First-principles data

K4H2ClBr (space group P2/m) was studied in PBEsol+D3, where its heat of formation equals -1.24 eV atom⁻¹.